According to LDA, tetragonal (P42/nmc) HfO2 with Y on 6.25% of the cation sites and F on 3.12% of the anion sites (stress-free, one quasi-random Hf30Y2O62F2 cell) (remark: not checked against measurements; the cell is held, and may deform if free) has an average high-frequency dielectric constant ε∞ of 5.09.

At the r2SCAN-D4//PBE0-D3(BJ) level, the gas-phase reaction Hdmap → CH3NCH2CH(CH3)OH + CH3 (Hdmap: 1-dimethylamino-2-propanol) (remark: not checked against measurements) shows a molar enthalpy of reaction at 298 K of 285.9 kJ mol⁻¹.

At the TASK on r2SCAN geometries level, ZnO:Mo (P63mc, [Mo] = 2.6×10²¹ cm⁻³, 6.25% of Zn sites) (periodically repeated neutral dopants, lattice constants fixed at the undoped r2SCAN values, no SOC) (remark: not checked against measurements; dopant states pin the Fermi level, so the carrier count is an estimate) shows a Mo share of the CB edge of 2.9 % and a CBM exchange splitting ΔEex (minority − majority) of 0.216 eV.

At the r2SCAN + a Boltzmann size-effect model level, body-centered cubic molybdenum ((001)-oriented single crystal, current direction [100], completely diffuse boundary scattering at the surfaces) shows a thin-film resistivity at 295 K and 5 nm thickness of 12.2 micro-ohm cm, a thin-film resistivity at 295 K and 10 nm thickness of 8.94 micro-ohm cm and a thin-film resistivity at 295 K and 20 nm thickness of 7.09 micro-ohm cm.

At the RPBE//rev-vdW-DF2 level, BN* → B* + N* on Al-terminated γ-TiAl(110) shows a barrier height from the adsorbed reactant to the transition state of 0.92 eV.

At the RPBE ΔSCF on r2SCAN+rVV10 geometries level, a C atom (bonded to 3 C and Ru; C-C 1.43 to 1.49 Å, C-Ru 2.21 Å) of intact adsorbed Ru(EtCp)2 on bare Rh(111) surface (surface coverage 1.01 nm⁻²) (remark: not checked against measurements; partly dissociated, with a bond stretched by over 18%) shows a core-level C 1s binding-energy shift (relative to C bonded to 3 C and Ru in gaseous Ru(EtCp)2, after adding the adsorbate-free surface's work function) of -0.25 eV.

At the ωB97M-V//r2SCAN+rVV10 level, the reaction Y(hfac)2* + F* → Y vacancy + YF(hfac)2(g) at a top Y atom (originally bonded to 8 F) on YF3(010) (1.66 nm² cell) (remark: not checked against measurements; a state may be metastable) shows an energy cost of releasing the etch product from the surface into the gas phase of 5.84 eV.

According to LAK on r2SCAN geometries, an In atom (bonded to 6 O at 2.04 to 2.40 Å) in amorphous In-Ga-Zn oxide (In:Ga:Zn = 3:1:1) (defect-free, quenched sample 3) (remark: such values missed their lab check, which had only other elements; a learned potential made the glass) has a ¹¹⁵In quadrupolar coupling constant C_Q of 283 MHz.